Computed values

PBEsol on r2SCAN+rVV10 geometries predicts that a polar Pca2_1 Hf0.5Zr0.5O2(001) slab between the (110) faces of two tungsten electrodes shorted together (8 cation planes thick, ordered alloy, bcc W strained to fit the film, single domain, polarization counted from cubic fluorite, with Ge in place of all the outermost cations at its top interface, polarized away from the top interface) (remark: not checked against measurements; an interface reacted) has a shift of the top interface's electron barrier from the stoichiometric interface's of 1.09 eV. TASK predicts that the Mo_Al substitutional defect near the interface of amorphous Al2O3 on 1L MoS2 (d = 2.9 Å from interface 1 into a-Al2O3, local coordination 4 × O) (remark: one site in one model; the glass itself may hold the carrier; the same calculation in HSE06 missed its lab check) has a transition level above valence band of monolayer MoS2 (+3/+2) of 0.10 eV. RPBE gives CoSi (cobalt monosilicide) in P213 (B20 structure, (001)[100] slip system sheared, remaining stresses relaxed) (remark: not checked against measurements) an engineering shear strain at the peak stress of 18.5 %. r²SCAN gives a Zn atom (bonded to 3 O; to 4 O without the defect; 3.99 Å from the defect) at an O vacancy (charge +2; the missing O was bonded to 2 Ga and 1 Zn; nearest metals Ga at 1.7 Å, Ga at 2.0 Å, Zn at 2.3 Å, Ga at 2.6 Å and Ga at 2.7 Å) in amorphous oxide of Ga and Zn in the atomic ratio 1:1 (remark: such values missed their lab check; a learned potential made the glass) a quadrupole coupling C_Q of ⁶⁷Zn of 47.3 MHz and a field-gradient asymmetry η of 0.02. r2SCAN-D4//ωB97X-D3(BJ) gives the gas-phase ion-pair formation e⁻ + NbPhF4 → NbPhF3⁺ + F⁻ + e⁻ (remark: not checked against measurements) a thermochemical threshold energy at 0 K of 9.11 eV. r2SCAN molecular dynamics predicts that one impact of a neutral 25 eV Kr atom on initially bare Si(100), with buckled dimers (p(2×2)), after adding 10.2 Cl per nm² (incident along the normal, aimed at a point 0.1 Å from the highest Si atom, on a line that passes 1.85 Å from Cl 1.0 Å above the top and 0.10 Å from Si at the top, slab at 0 K) (remark: not checked against measurements; one trajectory, not a mean) has a rotational and vibrational kinetic energy of the SiCl2 ejected from the front (as it comes clear) of 0.18 eV. r2SCAN on HSE06 geometries predicts that the vacancy–yttrium complex (v_{Al}–Y_{Al}) in α-alumina in R-3c (charge state 0, total spin 1/2, approximate point group C1) (remark: a lower, rearranged state exists) has a net spin on all the Al atoms of -0.02 electrons, a net spin on all the O atoms of 1.02 electrons and a net spin on all the Y atoms of 0.00 electrons. PBEsol ΔSCF on r2SCAN+rVV10 geometries predicts that a surface Pt atom (bonded to 9 Pt, and to Cl of the adsorbate; 0.1 Å above the adsorbate-free surface's top heavy atom) beside intact adsorbed MoO2Cl2 on bare (111)-oriented platinum surface (surface coverage 0.94 nm⁻²) (remark: its lab check passed, but had no case like this; partly dissociated, with a bond stretched by over 18%) has a core-level Pt 4f7/2 binding energy (from the Fermi level, calibrated to one measured line) of 71.22 eV and a core-level Pt 4f7/2 binding-energy shift (relative to the substrate's own line) of 0.16 eV. r²SCAN gives an O atom (bonded to 3 In and 1 Ga; 3.72 Å from the defect) at an O vacancy holding one H (charge +1; as H on metal; the missing O was bonded to 4 In; nearest metals In at 2.2 Å, In at 2.2 Å, In at 2.4 Å, In at 2.6 Å and In at 3.6 Å) in amorphous In-Ga oxide (In:Ga = 2:1) (remark: not checked against measurements; a learned potential made the glass; without the cell's charged background, about 0.2 eV higher per unit of positive charge; with the core hole its sign may differ) an initial-state O 1s binding-energy shift (relative to its element's mean in the defect-free film) of 0.41 eV and an initial-state O 1s binding-energy shift (relative to the same atom without the defect) of 0.02 eV. LAK on r2SCAN geometries predicts that an H atom (neighbours Ga at 1.61 Å (which has 3 O), Zn at 1.91 Å (3 O); nearest O at 2.62 and 2.70 Å) at an O vacancy holding one H (charge +1; as H on metal; the missing O was bonded to 2 Ga and 1 Zn; nearest metals Ga at 2.1 Å, Zn at 2.3 Å, Ga at 2.4 Å, Ga at 3.0 Å and Zn at 3.2 Å) in amorphous oxide of Ga and Zn in the atomic ratio 1:2 (remark: such values missed their lab check, which had only other elements; a learned potential made the glass; includes a lasting rearrangement of the glass) has a quadrupole coupling C_Q of ²H of 0.059 MHz and a field-gradient asymmetry η of 0.51. r2SCAN-D4/SMD//B3LYP-D4 predicts that the aqueous cleavage of the Ge-O bond of Ge(GeH3)(OH)2-OGeH3 (a cluster model of germanium's native oxide) by acid hydrolysis with H3O⁺ (3 further explicit waters, etchant at 1 mol/L, associative path) (remark: this method missed its lab check; probably too high, as the hydronium must stay beside the bond) has a Gibbs energy of the reactant complex relative to the separated reactants (25 °C) of 9.8 kJ/mol, a Gibbs energy of the first transition state relative to the separated reactants (Ge-O forms and H transfer, 25 °C) of 34.1 kJ/mol, a Gibbs energy of the intermediate relative to the separated reactants (adduct, 25 °C) of 38.8 kJ/mol, a Gibbs energy of the second transition state relative to the separated reactants (Ge-O breaks and H transfer, 25 °C) of 36.8 kJ/mol and a Gibbs energy of the product complex relative to the separated reactants (25 °C) of 24.5 kJ/mol. r2SCAN+rVV10//rev-vdW-DF2 predicts that the PF3 adsorbate on the Al/Ru-terminated RuAl(110) facet (remark: the same calculation in rev-vdW-DF2 missed its lab check on binding energies; the slab's lower magnetic state isn't used) has a harmonic free energy of adsorption at 10 Pa (200 °C) of -1.15 eV, a harmonic free energy of adsorption at 10 Pa (300 °C) of -0.90 eV and a harmonic free energy of adsorption at 10 Pa (400 °C) of -0.65 eV. HSE06 predicts that a Ga atom (bonded to 3 O at 1.78 to 1.83 Å and 1 Cl at 2.26 Å; bonded to the added Cl; 6.3 Å into the amorphous InGaZnO4 from the interface) at an O vacancy with added Cl (charge +1; 6.4 Å into the amorphous InGaZnO4 from the interface) in a stack of amorphous SiO2 on amorphous InGaZnO4 (model 2) (remark: one small model of the interface; includes a wider rearrangement of the stack) has an intrinsic-atomic-orbital (IAO) charge of Ga (ground state) of 0.90 e. r2SCAN on r2SCAN+rVV10 geometries predicts that a Ti atom (in Cl2Ti; bonded to 2 Cl, and to 3 N of the surface) of the adsorbed product of the step N-TiCl3* + H → N-TiCl2* + HCl (earlier: TiCl4 binds at N-H and loses Cl as HCl) on TiN(111), with a full layer of NH in the places of the next N (coverage 1.08 per nm²) (remark: an idealized termination; the product may have lower forms) has a Bader charge of Ti (ground state) of 1.96 e, a Bader charge of Ti (with the core hole, counting its charge) of 1.61 e and an adsorbate's gain of Bader electrons with the core hole (which overstates the charge transfer) of 1.27. CCSD(T)//ωB97X-D3(BJ) gives the gas-phase dissociative ionization e⁻ + ZrCl3(OEt) → ZrCl3 + OEt⁺ (rearranged) + 2 e⁻ (remark: not checked against measurements) a thermochemical threshold energy at 0 K of 11.46 eV. PBEsol predicts that the polar Pca2₁ phase of Hf0.5Zr0.5O2 with 3.12 cat.% Ba and compensating vacancies on 1.56% of O sites (film constrained in plane to the (111) net of the polar phase, biaxially strained by -1%, own lowest-energy orientation, alloy modeled by one Zr16Hf15BaO63 SQS) (remark: not checked against measurements) has a shortest edge of the pseudocubic cell of 5.021 Å, a middle edge of the pseudocubic cell of 5.063 Å and a longest edge of the pseudocubic cell of 5.238 Å. DD-PBE0 on HSE06 geometries predicts that substitutional ruthenium in Ge (germanium) (at the measured lattice, charge -1, spin 1/2, about C3v symmetry, nucleus: Ge with 4 Ge at 2.44 to 2.45 Å, 6.1 Å from the atom with the most spin, mean of 3 alike) (remark: sensitive to the k-mesh; rough, as it's sensitive to the k-mesh; the isotropic part lacks core polarization) has an isotropic ⁷³Ge hyperfine coupling a of -24.8 MHz and an axial ⁷³Ge hyperfine coupling b (A∥ = a + 2b) of -0.44 MHz. ωB97M-V//ωB97X-D3(BJ) predicts that the gas-phase ligand exchange InH2Cl + SiH4 → InH3 + SiH3Cl has a Eckart tunneling factor at the highest transition state (100 °C) of 1.1, a Eckart tunneling factor at the highest transition state (200 °C) of 1, a Eckart tunneling factor at the highest transition state (300 °C) of 1 and a Eckart tunneling factor at the highest transition state (400 °C) of 1. ωB97M-V//ωB97X-D3(BJ) predicts that the gas-phase dissociation WCl5(OSiMe3)⁻ → WCl5 + OSiMe3⁻ (remark: not checked against measurements; far from the other functionals) has a dissociation energy at 0 K of 4.50 eV. r2SCAN on HSE06 geometries gives C on Si's site next to Ge on Si's site in β-Si3N4 in P63/m (charge -1, spin 1/2, about C1 symmetry, nucleus: Si with 4 N at 1.73 to 1.75 Å, 2.71 Å from the atom with the most spin) (remark: the isotropic part lacks core polarization) an isotropic ²⁹Si hyperfine coupling a of -23.4 MHz and an axial ²⁹Si hyperfine coupling b (A∥ = a + 2b) of -2.28 MHz. r²SCAN predicts that the vacancy–tungsten complex (v_{O}–W_{Hf}) in m-hafnium oxide (O site in a shell of 4 Hf, mean radius 2.20 Å, charge states +1 and 0 with net moments of 1 μB and 2 μB respectively) (remark: the host also self-traps holes; such energies were too low in their lab check) has a vertical emission energy if radiative (hole capture at charge 0) of 2.23 eV and a vertical photoionization energy (hole release from charge +1) of 3.83 eV. optB88-vdW//rev-vdW-DF2 predicts that N2H4/Mo(321) with 1.8 acac nm⁻² preadsorbed (1.67 nm² cell, acac: acetylacetonate) (remark: the same calculation in rev-vdW-DF2 missed its lab check on clean surfaces; the layer has a lower arrangement that the search missed; the clean surface's cell may differ in width) has a change in adsorption energy from the clean surface (positive if weaker) of 0.10 eV. r2SCAN+rVV10 predicts that an F atom (bonded to Si; one of 2 alike) of intact adsorbed SiF2 on H_fcc/Ru(0001) at θ_H = 1 (surface coverage 0.99 nm⁻²) (remark: a bond of the surface opens) has a bond length F-Si of 1.59 Å and a height above the adsorbate-free surface's top heavy atom of 3.2 Å. r²SCAN gives a Zn atom (neighbours O at 1.91, 1.98, 2.01 and 2.04 Å; nearest metal Ga at 2.87 Å; 2.41 Å from the defect) at interstitial H (charge +1; as a hydroxyl; nearest metals Zn at 2.4 Å, Zn at 2.4 Å, Zn at 2.5 Å, In at 2.8 Å and Ga at 2.8 Å) in amorphous mixed oxide of indium, gallium and zinc in the atomic proportions 1:3:6 (remark: not checked against measurements; a learned potential made the glass; includes a lasting rearrangement of the glass; without the cell's charged background, about 0.2 eV higher per unit of positive charge; with the core hole its sign may differ) an initial-state Zn 1s binding-energy shift (relative to its element's mean in the defect-free film) of 0.19 eV and an initial-state Zn 1s binding-energy shift (relative to the same atom without the defect) of 0.42 eV. r2SCAN+rVV10//rev-vdW-DF2 predicts that the reaction Cu(hfac)* + H* → Cu* + Hhfac* on Al/Cu-terminated θ-CuAl2(101) (Hhfac: hexafluoroacetylacetone (enol), hfac: hexafluoroacetylacetonate) (remark: the same calculation in rev-vdW-DF2 missed its lab check; the saddle is only one stage's, and another may be higher; a lower path, on which other bonds change too, may exist; the barrier may be far too high, as the path may not begin at the reactant's lowest pose; DFT didn't follow the whole path) has an activation barrier from the separately adsorbed reactants of 2.45 eV. r2SCAN-D4/SMD//B3LYP-D4 with 12 explicit outer waters predicts that the aqueous equilibrium [Ge(OH)6]²⁻ + C4H6O5 ⇌ [Ge(C4H3O5)(OH)3]²⁻ + 3 H2O (ligand, in any protonation state: L-malate) (remark: not checked against measurements, and ωB97M-V/SMD's mean absolute error on binding constants is 2.5 log units) has a log10 of the equilibrium constant at 25 °C of 13.8. HISS + one-dimensional multiphonon theory with HSE06 coupling gives Hg on In's site in bixbyite In2O3 in Ia-3 (on the In site with 6 O neighbours at a mean 2.19 Å, net spin 1 μB at charge 0 and 0 μB at charge -1) (remark: the host also self-traps holes; from an extrapolated curve; other routes probably dominate; such values missed their lab check badly, and real capture can be far faster) a direct multiphonon capture cross-section at 300 K (hole capture at charge -1) of 4.4e-17 cm². HSE06 predicts that the hafnium–aluminum complex (Hf_{Y}–Al_{Y}) in bixbyite yttrium oxide (q = 0, S = 1/2, 6-fold and 6-fold coordinated Y sites with mean O–Y distances of 2.28 and 2.28 Å, approximate C1 symmetry) has a net spin on all the Al atoms of 0.00 electrons, a net spin on all the Hf atoms of 0.00 electrons, a net spin on all the O atoms of 0.38 electrons and a net spin on all the Y atoms of 0.62 electrons. HSE06 on r2SCAN+rVV10 geometries predicts that the polar Pca2₁ phase of Hf0.5Zr0.5O2 with 6.25 cat.% Lu and compensating vacancies on 1.56% of O sites (ε = +2% (biaxial), (111) film, Hf15Zr15Lu2O63 SQS supercell, uniform P reversal, spacer and polar layers trading places) (remark: not checked against measurements) has a switching barrier of 29.6 meV per formula unit. HSE06 on r2SCAN geometries predicts that cubic BN (F-43m) doped with O on 3.12% of the N sites (2.7×10²¹ cm⁻³) (periodic dopants in the neutral charge state, lattice vectors of the r2SCAN-relaxed undoped host, spin-orbit effects omitted) (remark: not checked against measurements) has a number of free electrons per dopant of 1 and a calculated band gap of the undoped host of 5.785 eV. r²SCAN predicts that an O atom (bonded to 2 Ga and 1 Zn; 2.97 Å from the defect) at an O vacancy holding one H (charge -1; as H on metal; the missing O was bonded to 3 Ga; nearest metals Ga at 1.2 Å, Ga at 1.8 Å, Ga at 2.8 Å, Ga at 2.9 Å and Zn at 3.5 Å) in amorphous Ga-Zn oxide (Ga:Zn = 2:1) (remark: such values missed their lab check; a learned potential made the glass; metals trap two of the electrons; the sign means little, as η is near 1) has a quadrupole coupling C_Q of ¹⁷O of -3.73 MHz and a field-gradient asymmetry η of 0.99. HISS gives a Ga vacancy with added 2 H near the interface of Si3N4 on the polar faces of Al0.25Ga0.75N (3.2 Å deep in Al0.25Ga0.75N, measured from interface 1, its cation face (0001) adjoining Si3N4) (remark: one site in one model; the defect moves or rebonds away from this site; not checked against measurements) a binding energy (positive if bound) relative to 2 free H atoms (Fermi level at the VBM of Al0.25Ga0.75N) of 6.89 eV.